Ta2TiVC4 (space group No. 12), +2.4% uniaxial deformation along [010], cell otherwise fixed / PBEsol / mean distance to the nearest neighbour 2.156 Å / shortest distance from Ta to its first shell of neighbours 2.187 Å / longest distance from Ta to its first shell of neighbours 2.220 Å
MnRuO3 (space group No. 161), under biaxial strain of +2% in the (0001) plane, other dimensions fixed / PBE / mean distance to the nearest neighbour 1.998 Å / shortest distance from O to its first shell of neighbours 1.982 Å / longest distance from O to its first shell of neighbours 2.137 Å